DFT results

r²SCAN run on Ga2Se5 [I4/m] finished: cell volume per atom = 25.3 Å³/atom
HSE run on La2MnCoSi6 [Amm2], (001) biaxial strain, ε∥ = -2.25%, ε⊥ = 0 finished: density of states N(E) averaged over approximately EF ± 0.2 eV = 0.265 states/eV per atom, energy relative to the unstrained structure = 15.61 meV/atom, average in-plane stress (σxx + σyy)/2 (tensile > 0) = -6.898 GPa
rev-vdW-DF2 run on GaAl3P2Sb2 [P-4m2], -1% strain applied along the [001] axis finished: energy relative to the unstrained structure = 0.481 meV/atom, applied uniaxial stress (σ > 0 for tension) = -0.608 GPa
WC run on Nb2FeMn [Fm-3m] finished: computed band gap = 0.00 eV
PBE0 run on HgZn5Se6 [P3m1] finished: computed Eg^dir = 1.964 eV
LDA run on Ag2CdSiTe4 [I-42m] (remark: doubtful: it includes the strain energy of another functional's geometry) finished: formation enthalpy = -0.07 eV per atom
OFR2 run on Ca2PdRh [Fm-3m], in the Ca2PdAu lattice finished: density of states N(E) averaged over approximately EF ± 0.2 eV = 0.412 states/eV per atom
HISS run on Mg2CdZnO4 [Cm], (001) biaxial strain, ε∥ = +1%, ε⊥ = 0 finished: computed band gap = 3.77 eV
GGA-PBEsol run on CdYAsSe [R3m] finished: me* = 0.16 m0
r²SCAN run on Ba3Au2Cd2As4 [P-3m1] finished: wavenumber of the lowest-lying optical phonon at the Brillouin zone centre (negative if imaginary) = 32.92 cm⁻¹
HSE run on NbW4Mo [C2/m], +1.5% strain applied along the [010] axis finished: computed band gap = 0.00 eV
MN15-L run on ZrMoIr6 [P4/mmm] finished: density of states N(E) averaged over approximately EF ± 0.2 eV = 0.374 states/eV per atom
GGA-PBEsol run on Ti3NbAl4 [C2] finished: bulk modulus = 125 GPa
HSE run on Zn3SeTeS [Cc] (remark: doubtful: it includes the strain energy of another functional's geometry) finished: ΔH_mix relative to Zn3SeTe2 (Cc) and Zn3SeS2 (Cc) = 21.05 meV/atom
GGA-PBEsol run on NaMgBN2 [I-4m2], -2.25% axial strain along [001] at fixed cross-section finished: wavenumber of the lowest-lying optical phonon at the Brillouin zone centre (negative if imaginary) = 169.1 cm⁻¹, ⟨ε∞⟩ = 3.108, zero-frequency electronic refractive index (directional average) = 1.763, birefringence Δn (ne − no) = 0.230
HSE run on CaAuAgSi2 [F222] finished: cell volume per atom = 19.0 Å³/atom